DD-RSH-CAM run on ordered In0.75Al0.25As (P-43m), substitutional Pt on the In site (Pt_{In}), atomically ordered alloy finished: nearest-neighbour Pt–As distance, charge state +1 = 2.42 Å, Pt dopant offset from the lattice site at q = +1 = 0.10 Å, nearest-neighbour Pt–As distance, charge state 0 = 2.42 Å, Pt dopant offset from the lattice site at q = 0 = 0.23 Å, nearest-neighbour Pt–As distance, charge state -1 = 2.45 Å, Pt dopant offset from the lattice site at q = -1 = 0.01 Å